DFT results

At the DFT-PBEsol level, LaBiCu2O4 (space group P-3m1) shows a bulk modulus of 109 GPa.

According to PET-OMat-S (machine-learned potential), Ti3NbSi2 (space group Fmm2) has a bulk modulus of 152 GPa.